Simulation summary

| Compound | Space group | Case | Theory | Remark | Result |
|---|---|---|---|---|---|
| cubic Y2O3 | Ia-3 | vacancy of O next to interstitial H, charge -1, atom: O with 4 Y at 2.21 to 2.29 Å, 2.5 Å from the defect | HSE06 ΔSCF on r2SCAN geometries | such values missed their lab check | core-level O 1s binding-energy shift (relative to the perfect crystal) -0.38 eV |
| As substituting for Si at the Σ13 (510)[001] symmetric tilt grain boundary in diamond-cubic Si | - | substituting for Si 0.9 Å from the boundary plane, charge +1, one solute atom per 1.51 nm² | DFT (r2SCAN) | not checked against measurements; no finite-size charge correction | segregation energy from a substitutional site in bulk Si (negative if bound) -0.19 eV |
| reaction TiHCpCl2* → TiCpCl2* + H* on Al-terminated Al3Ti(110) | - | - | rev-vdW-DF2 | this method puts whole depositions too far uphill | reaction energy (each species adsorbed separately) 0.12 eV |
| ScCl3/Al3Sc(111) adsorption system (Al/Sc-terminated, 16.4 Al/nm² preadsorbed) | - | slab area 1.16 × 10⁻¹⁴ cm² per cell | rev-vdW-DF2 | the surface itself rearranges | shortest bond from adsorbate Sc to surface Al 2.88 Å; shortest bond from adsorbate Cl to surface Al 2.31 Å; longest Sc-Cl bond length within the adsorbate 2.55 Å |
| OH⁻-mediated Si–O bond scission in the SiO2 model cluster SiF3-OSi(OH)3 in water | - | with 3 extra explicit water molecules and 1 M etchant, via an associative route | LC-ωPBE-D3(BJ)/SMD//B3LYP-D4 | this method missed its lab check; the change with temperature is unreliable | log10 of the Eyring rate per bond in s⁻¹ (80 °C, 1 mol/L of etchant) 2.9 |
| Ta at the coincidence-lattice interface between Cu(111) and Si-terminated 3C-SiC(111) | - | one impurity atom per 0.72 nm², near-coincidence match of 13:9 surface cells, in-plane rotation 13.9°, misfit accommodated by straining SiC -1.4% and -1.4% | DFT (r2SCAN) | not checked against measurements; an idealized interface, with no sites tried inside the SiC | segregation energy from a substitutional site in bulk Cu (negative if bound) (most stable site) -1.07 eV |
| gas-phase dissociation RuMe(CO)⁺ → RuMe + CO⁺ | - | - | ωB97M-V//ωB97X-D3(BJ) | not checked against measurements | dissociation energy at 0 K 8.66 eV |
| Ruddlesden-Popper phase Sr3Hf2O7 | - | (001) film at +2% biaxial strain, space group Cmc21, the ideal Ruddlesden-Popper cell's axes a ≤ b | r2SCAN+rVV10 | this method missed its lab check; the cell is polar, so this may be a frozen ferroelectric's response; r2SCAN+rVV10 missed a lab check of how strain shifts anatase's soft mode | soft-mode frequency along a 88 cm-1; soft-mode frequency along b 88 cm-1; soft-mode frequency along c 142 cm-1; soft-mode share of the ionic permittivity along a 0.46; soft-mode share of the ionic permittivity along b 0.46; soft-mode share of the ionic permittivity along c 0.22 |
| hydroxylated (0001) surface of α-Al2O3 with a bridging OH density of 15.3 nm⁻² | - | C atom (bonded to 2 F, and to O of the surface) of intact adsorbed CF2, adsorbed at an areal density of 0.73/nm² | r2SCAN on r2SCAN+rVV10 geometries | - | Bader charge of C (ground state) 1.17 e; Bader charge of C (with the core hole, counting its charge) 0.75 e; adsorbate's gain of Bader electrons with the core hole (which overstates the charge transfer) 0.58 |
| amorphous InGaZnO4 generated with a cooling rate of 3 K/ps | - | Zn atom (bonded to 4 O at 1.90 to 2.08 Å), quenched sample no. 4, free of defects | HSE06 on r2SCAN geometries | such values missed their lab check; a learned potential made the glass | quadrupole coupling C_Q of ⁶⁷Zn 35.8 MHz |
| w-GaN:Sc with Sc at 25% of cation sites, filling adjacent (0001) cation layers successively | - | unstrained Ga36Sc12N48 supercell | r2SCAN+rVV10 | this method missed its lab check | optical permittivity perpendicular to c 5.80; optical permittivity along c 5.73 |
| the gas-phase reaction Si(iBu)Cl3 → SiHCl3 + Me2C=CH2 | - | - | PBE0-D3(BJ) | not checked against measurements | activation enthalpy at 298 K (one step) 276.5 kJ/mol; activation entropy at 298 K and 1 bar (one step) -11 J/(mol K) |
| germanium (100)-(2×1) surface with one OH group and one hydrogen atom per dimer and the groups lined up on one side of the row | - | band of the Ge-O stretch of OH bonded to Ge (one mode per cell) at the reacting site before the step O-H* + MoO2Cl2 → O-MoO2Cl* + HCl, computational cell 1.3 nm² in area | rev-vdW-DF2 | - | mean length of the stretching bonds 1.821 Å |
| (001) face of bare monoclinic HfO2 | - | ordered monolayer of the phosphonic acid C12H11O3P (R-PO(OH)2 → RPO3H* + H*, R = biphenyl-4-yl, H* on a surface anion), coverage 2.53 molecules nm⁻², 2 per surface cell | BEEF-vdW on rev-vdW-DF2 geometries | this kind of calculation missed its lab check; such changes were mostly too negative; protons moved, so the layer isn't quite the equation's product; includes a rearrangement of the surface | change in work function on coating (the step in the vacuum level, with no band bending) -0.88 eV |
| bare Ru(0001) versus amorphous TiO2 with 4.1 OH per nm² | - | initial uptake of tricarbonyl(trimethylenemethane)ruthenium after the inhibitor 3-hexyne (100 Pa; a layer with a one-molecule gap in each cell wherever it stays), precursor at 10 Pa | transition-state theory on r2SCAN+rVV10 (no better than guessing on published processes) | this method missed its lab check on sticking probabilities; first steps on ideal surfaces, not a film's selectivity; one patch of a glass that a learned potential made; this approach missed its lab check on selectivity; uptake on Ru(0001) is rough; uptake on TiO2 is rough | log10 of the uptake rate on Ru(0001) over that on TiO2 (150 °C) -1.3; log10 of the uptake rate on Ru(0001) over that on TiO2 (250 °C) -2.5 |
| gas-phase abstraction Ru(CH3)Cp(CO)2 + OH → Ru(CH2)Cp(CO)2 + H2O | - | - | ωB97M-V//ωB97X-D3(BJ) | this method missed its lab check on transition metals' reaction enthalpies | reaction enthalpy at 298 K -73.7 kJ/mol; Gibbs energy of reaction at 100 °C and 1 bar -81.7 kJ/mol; Gibbs energy of reaction at 200 °C and 1 bar -83.9 kJ/mol; Gibbs energy of reaction at 300 °C and 1 bar -86.2 kJ/mol; Gibbs energy of reaction at 400 °C and 1 bar -88.5 kJ/mol |
| InP | - | Sn_{In}, charge state +1, free-carrier scattering neglected | r2SCAN + T-matrix and Boltzmann transport | this method missed its lab check on dopants that give free carriers; the defect's scattering is probably a little low | threshold defect concentration (lowering the lattice thermal conductivity at 300 K by 10%) 4.7e+19 cm⁻³; threshold defect concentration (lowering the lattice thermal conductivity at 300 K by 50%) 7.5e+20 cm⁻³ |
| the aqueous cleavage of the Si-C bond of SiF3-CH3 (a cluster model of a low-k organosilicate) by HF with H3O⁺ | - | 3 further explicit waters, etchant at 1 mol/L, its parts already together, associative path | r2SCAN-D4/SMD//B3LYP-D4 | this method missed its lab check | Gibbs energy barrier at 25 °C (largest rise from the reactants or any minimum reached first) 139.1 kJ/mol; log10 of the Eyring rate per bond in s⁻¹ (25 °C, 1 mol/L of preassociated etchant) -11.6 |
| polar orthorhombic (Pca21) Hf0.5Zr0.5O2 with Sr on 9.38% of the cation sites and compensating vacancies on 4.69% of the O sites | - | stress-free, one quasi-random Zr15Hf14Sr3O61 cell | DFT (r2SCAN) | - | mean static permittivity (at fixed strain) 25.1; static permittivity along the long axis a (at fixed strain) 21.9; static permittivity along b (at fixed strain) 25.4; static permittivity along the polar axis c (at fixed strain) 28.0 |
| isolated neutral Ti–Zr atom pair | - | lowest electronic state located, positive if the negative end points away from Zr | scalar-relativistic r2SCAN | - | dipole moment (0.25 Å apart) 1.87 D; dipole moment (0.3 Å apart) 1.20 D; dipole moment (0.35 Å apart) 0.93 D; dipole moment (0.4 Å apart) -0.11 D; dipole moment (0.45 Å apart) -0.92 D; dipole moment (0.5 Å apart) 1.65 D |
| isolated neutral Ga–Br atom pair | - | lowest electronic state found, head-on collision, vs. center-of-mass energy | scalar-relativistic MP2 | not checked against measurements | distance of closest approach (at 1000 eV) 0.596 Å; distance of closest approach (at 3000 eV) 0.4143 Å |
| Au3Cd5 | I4/mcm | r2SCAN lattice parameters and atomic positions | r2SCAN+SOC | - | ballistic conductance per area (across the (001) plane) 0.347 ×10¹⁵ S/m²; ballistic conductance per area (across the (100) plane) 0.319 ×10¹⁵ S/m²; ballistic conductance per area (across the (110) plane) 0.296 ×10¹⁵ S/m²; ballistic conductance per area (across the (101) plane) 0.331 ×10¹⁵ S/m²; ballistic conductance per area (across the (111) plane) 0.329 ×10¹⁵ S/m² |
| polar o-phase of HfO2 (Pca2_1) with Si substituting 3.12% of the cations and 1.56% of the O sites left vacant without charge compensation | - | fully relaxed Hf31SiO63 supercell, one special quasi-random structure | r2SCAN+rVV10 | - | mean Born effective charge of Si 4.30 e; mean Born effective charge of Hf 5.14 e; mean Born effective charge of O -2.60 e |
| SiOCH model surface of methylated a-SiO2 (2.8 Si-CH3/nm², 1.4 OH/nm²) | - | reaction C4H12NSi* + NH3 → C4H14N2Si + H* at a full inhibitor layer of bis(dimethylamino)dimethylsilane (bound by SiMe2(NMe2)2 + H* → SiC4H12N* + C2H7N; 0.7 per nm²), 1.45 nm² of surface per supercell | r2SCAN+rVV10 | one patch of a glass that a learned potential made; the slab may have a lower form | length of the new H-O bond in the product 0.96 Å |
| amorphous phase of In-Ga-Zn-O with 2:2:1 cation stoichiometry | - | O atom (bonded to 2 In, 1 Ga and 1 Zn at 1.92 to 2.29 Å), quenched sample no. 5, free of defects | DFT (r2SCAN) | such values missed their lab check; a learned potential made the glass | quadrupole coupling C_Q of ¹⁷O -2.42 MHz; field-gradient asymmetry η 0.86 |
| C_N at the 180° (21-30) domain wall in wurtzite AlN | - | defect of charge -1, one per 82 Å² of domain wall, +2% biaxial strain at right angles to the polar axis, IDB* advancing by moving its pre-existing kinks (one every 2½ cells) | r2SCAN on r2SCAN+rVV10 geometries | not checked against measurements; uncorrected for its images' field, which can attract the wall | barrier for the wall to step through the defect (easier direction) 0.688 eV; barrier for the wall to step through the defect (harder direction) 0.690 eV; highest overall climb for the wall to pass the defect (easier direction) 0.868 eV; highest overall climb for the wall to pass the defect (harder direction) 0.882 eV |
| CH3CHNCH3 adsorbed on Si-terminated MnP-type RhSi(011) (axes b < a < c) | - | - | optB88-vdW//rev-vdW-DF2 | the same calculation in rev-vdW-DF2 missed its lab check on binding energies | harmonic free energy of adsorption at 10 Pa (200 °C) -0.31 eV; harmonic free energy of adsorption at 10 Pa (300 °C) -0.05 eV; harmonic free energy of adsorption at 10 Pa (400 °C) 0.20 eV |
| the aqueous equilibrium [GeCl3(OH)2]⁻ + Cl⁻ + H⁺ ⇌ [GeCl4(OH)(H2O)]⁻ | - | - | LC-ωPBE-D3(BJ)/SMD//B3LYP-D4 with no outer waters and a literature proton hydration energy | not checked against measurements, and ωB97M-V/SMD's mean absolute error on binding constants is 8.1 log units | log10 of the equilibrium constant at 25 °C -1.0 |
| O(2×1)/Mo(110) with threefold-hollow adsorption at θ_O = 0.5 | - | surface Mo atom (bonded to O and 10 Mo, and to O and C of the adsorbate; 1.1 Å below the adsorbate-free surface's top heavy atom) beside intact adsorbed MeCHO, adsorbed at an areal density of 0.89/nm² | r2SCAN on r2SCAN+rVV10 geometries | - | Bader charge of Mo (ground state) 0.72 e; Bader charge of Mo (with the core hole, counting its charge) 0.26 e |
| an isolated pair of neutral Br and Hg atoms | - | lowest electronic state found, classical scattering by the repulsive part of the potential, Br striking Hg at rest, by laboratory energy | scalar-relativistic r2SCAN | not checked against measurements | nuclear stopping cross section (at 140 eV) 290 eV Å²; nuclear stopping cross section (at 420 eV) 567 eV Å²; nuclear stopping cross section (at 1398 eV) 1080 eV Å²; nuclear stopping cross section (at 4195 eV) 1780 eV Å² |
| gas-phase dissociation GeCl4(NMe3)⁻ (in loosely held pieces) → GeCl4⁻ + NMe3 | - | - | ωB97M-V//ωB97X-D3(BJ) | not checked against measurements | dissociation energy at 0 K 0.34 eV |
| BuOH adsorbed on bare Cu(111) | - | non-dissociative adsorption, θ = 1.14 nm⁻² | r2SCAN+rVV10 | - | net Bader charge on the adsorbate -0.03 e; work function change on adsorption -1.05 eV |